Zn2Ir2LaB [P4/mmm] by PBEsol → room-temperature resistivity 24.4 μΩ cm
Ga2O3 [R-3], at 6 GPa by r2SCAN → a 4.987 angstrom, unit cell dimension c 13.64 angstrom, D_calc 6.359 g/cm³, average nearest-neighbor distance 1.892 angstrom, minimum first-shell distance around Ga 1.873 angstrom, longest center-to-vertex distance in the Ga coordination polyhedron 1.972 angstrom [measured: Ga2O3 (alpha, R-3c) at ambient pressure: density 6.44 g/cm³]
Al4NAs3 [Amm2] by PBEsol → lowest ω_opt(Γ) (< 0 if imaginary) 61.55 cm-1
MoSnSe4 [Cm] by LDA → lowest ω_opt(Γ) (< 0 if imaginary) 58.19 cm-1
Zr3IrZnNiAl3 [P-6] by PET-OMat-S (machine-learned potential) (remark: doubtful: it relaxed to a cell whose proportions differ from the given one's by over 8%) → elastic stiffness constant C44 95.21 GPa, Poisson's ratio (Hill) 0.324, longitudinal wave velocity of the polycrystalline aggregate 5.174 km/s, vt (polycrystal) 2.638 km/s, elastic Debye temperature θD 341.5 K
In6TeS5 [Cm] by HSE06+D3(BJ) → calculated energy band gap 1.48 eV
TiBe2 [P6/mmm] by LAK → volume per atom 11.6 Å³ per atom
Al4Zn2PdNiEu2 [Amm2] by HSE06 → E_f -0.47 eV per atom
SnPd2Lu [Fm-3m], cell parameters taken from ScPd2Sn by OFR2 → calculated energy band gap 0.00 eV [measured: unstrained SnPd2Lu (BiF3 type, Fm-3m): band gap 0 eV (a metal, no gap)]
MnCdS2 [Pmm2] by r²SCAN+rVV10 (remark: not the ground state) → volume per atom 23.4 Å³ per atom
Be4HgSSe4 [R3m] by PBEsol → hole effective mass (harmonic mean over directions) 0.421 mₑ
GaAl2RuMn2 [I4mm] by r2SCAN → E_f -0.39 eV per atom
TaSi5C6 [P3m1] by PET-OMAD-S (machine-learned potential) (remark: without LO-TO splitting) → top zone-centre optical mode 861 cm-1
Ti2Ta2CN3 [Pm] by PBEsol → volume per atom 10.3 Å³ per atom
Ga5NAs4 [R3m] by BEEF-vdW → calculated energy band gap 0.00 eV
NaBiF4 (sodium bismuth fluoride) [P4/mmm] by DD-PBE0 → calculated energy band gap 6.67 eV